First-principles data

| formula | system | theory | remark | log10 of the binding constant at 25 °C |
|---|---|---|---|---|
| [Fe(CN)₂(H₂O)₄](aq) + CN⁻(aq) ⇌ [Fe(CN)₃(H₂O)₃]⁻(aq) + H₂O | ligand, in any protonation state: cyanide | LC-ωPBE-D3(BJ)/SMD//B3LYP-D4 with no outer waters | the same calculation in ωB97M-V/SMD missed its lab check; the method's mean absolute error on like measurements is 8.8 log units; a species may have a lower form | 7.1 |
| binding of HPO₄²⁻ to [Mg(H₂O)₆]²⁺ yielding [Mg(HPO₄)(H₂O)₅] + H₂O in aqueous solution | ligand, in any protonation state: phosphate | PBE0-D3(BJ)/SMD//B3LYP-D4 with no outer waters | the same calculation in ωB97M-V/SMD missed its lab check; the method's mean absolute error on like measurements is 8.8 log units | 11.7 |
| reaction [Ga(H₂O)₆]³⁺ + NH₃ ⇌ [Ga(NH₃)(H₂O)₅]³⁺ + H₂O in aqueous solution | - | ωB97M-V/SMD//B3LYP-D4 with 12 explicit outer waters plus a DLPNO-CCSD(T) correction found without them | the same calculation in ωB97M-V/SMD missed its lab check; the method's mean absolute error on like measurements is 2.3 log units | 5.0 |
| solution-phase equilibrium CH₃S⁻ + [Co(H₂O)₆]²⁺ ⇌ [Co(CH₃S)(H₂O)₅]⁺ + H₂O (solvent: water) | ligand, in any protonation state: methanethiolate | LC-ωPBE-D3(BJ)/SMD//B3LYP-D4 with no outer waters | the same calculation in ωB97M-V/SMD missed its lab check; the method's mean absolute error on like measurements is 8.8 log units | 15.6 |